Computed values

Crystal & Case & Functional & Remark & gas-phase electronic energy term in the Gibbs free energy barrier ΔG‡ at 25 °C [kJ/mol] & Continuum solvation correction ΔΔG_solv to the free-energy barrier at 25 °C [kJ/mol] & Zero-point correction to the Gibbs free energy barrier at 25 °C [kJ/mol] & Thermal enthalpy part of the Gibbs energy barrier at 25 °C [kJ/mol] & Entropy term (-TΔS) of the free energy barrier at 25 °C [kJ/mol] \\
\hline
HF/HCl attack on the Si–O bond of Si(NH₂)(OH)₂–OSiH₃ (SiON cluster model) in water & 3 extra explicit H2O, [preassociated etchant] = 1 M, associative mechanism & ωB97M-V/SMD//B3LYP-D4 & this method missed its lab check; probably overstates the barrier, as another protonated group would leave first & 51.9 & -4.2 & -8.6 & 3.2 & -6.4 \\
aqueous-phase Si-H cleavage reaction between HF and the Si(SiH₃)₃-H cluster representing silicon & microsolvated by 2 extra waters, 1 mol/L etchant, associative route & ωB97M-V/SMD//B3LYP-D4 & this method missed its lab check & 113.4 & -18.6 & -8.5 & 1.3 & 46.5 \\
aqueous cleavage of the Ti-O bond of TiF₃-OSi(OH)₃ (a cluster model of a silicate of Ti) by water & microsolvated by 3 additional waters, hydrolysis in pure water & ωB97M-V/SMD//B3LYP-D4 & this method missed its lab check; rough, as its top isn't a saddle; the metal has fewer neighbors than in many solids, so may react far more easily than its film; the metal may hold too few waters; ωB97M-V's barriers on metals are below measured ones; forms with a further bridge, which can be much lower, were left out & 56.3 & -2.8 & -9.8 & 2.3 & -6.3 \\
Nb–N bond cleavage in NbO(OH)₂-NHNbO(OH)₂ (a cluster model of an oxidized niobium nitride surface) by HCl in aqueous solution & reactants plus 3 explicit H2O, preformed etchant complex conc. 1 M, incoming group attaches to the metal first & ωB97M-V/SMD//B3LYP-D4 & this method missed its lab check; the metal has fewer neighbors than in many solids, so may react far more easily than its film; the metal may hold too few waters; ωB97M-V's barriers on metals are below measured ones; forms with a further bridge, which can be much lower, were left out & 2.0 & 39.9 & -8.6 & 0.0 & -0.8 \\
the aqueous cleavage of the Si-O bond of SiF3-OSi(OH)3 (a cluster model of SiO2) by H3PO4 & 2 further explicit waters, etchant at 1 mol/L, associative path & ωB97M-V/SMD//B3LYP-D4 & this method missed its lab check; a lower path may exist & -41.9 & 24.0 & 0.8 & -5.9 & 69.6 \\
Al–O scission reaction between HBr and a water-solvated aluminum silicate cluster (Al(OH)₂(H₂O)-OSi(OH)₃) & reactants plus 3 explicit H2O, preformed etchant complex conc. 1 M, incoming group attaches to the metal first & ωB97M-V/SMD//B3LYP-D4 & this method missed its lab check; the metal has fewer neighbors than in many solids, so may react far more easily than its film; the metal may hold too few waters; ωB97M-V's barriers on metals are below measured ones; forms with a further bridge, which can be much lower, were left out & 29.2 & 38.4 & -3.9 & -3.2 & 7.0 \\
Si–Cl bond-breaking reaction in water between HF and the Si(SiH₃)₃–Cl cluster model of halogen-etched Si & microsolvated by 2 extra waters, 1 mol/L etchant, associative route & ωB97M-V/SMD//B3LYP-D4 & this method missed its lab check & 77.9 & -82.3 & 9.9 & -1.9 & 54.6 \\
the aqueous cleavage of the Si-O bond of Si(CH2CH2CF3)(OH)2-OSiH3 (a cluster model of a low-k film or a silane's monolayer) by water & 3 further explicit waters, in pure water, associative path & ωB97M-V/SMD//B3LYP-D4 & this method missed its lab check & 21.4 & 12.1 & 14.9 & -6.4 & 62.0 \\